First-principles data

DFT-r2SCAN predicts that ordered ZnTe0.8Se0.2 (P3m1, #156) has an a-axis lattice thermal conductivity at 300 K (r2SCAN, phonon BTE) of 9.93 W/(m·K), a component of the lattice thermal conductivity tensor along b at 300 K (DFT-r2SCAN, BTE) of 9.93 W/(m·K), a c-axis lattice thermal conductivity at 300 K from the Boltzmann transport equation with r2SCAN of 7.29 W/(m·K), a cutoff MFP giving half of the total lattice thermal conductivity at 300 K by the BTE with the r2SCAN meta-GGA of 136.9 nm, an average lattice thermal conductivity κL at 300 K without isotope scattering (Boltzmann transport equation, r2SCAN) of 9.35 W/(m·K) and a four-phonon (4ph) share of scattering among the phonons responsible for heat transport at 300 K from the Peierls–Boltzmann equation in r2SCAN of 13.9 %.
Meep, on r2SCAN+rVV10 predicts that SrMg4Sn2 (P42/mnm) has a polarization extinction ratio (PER) of the wire grid at 193 nm of 4.0 dB and a wire-grid transmittance T at λ = 193 nm of 25 %.
r2SCAN+rVV10 predicts that the (100) surface of GeSbTe (C2/m) has a specific surface energy of 0.2 J m-2.
DFT-HSE06 gives CaCe(PO4)2 (I-4m2) a theoretical energy gap of 3.0 eV.